Calculated properties

[PBEsol] rhombohedral magnesium cadmium sulfide MgCdS2 (No. 160), +0.75% biaxial strain in the (0001) plane: volume = 23.8 Å³/atom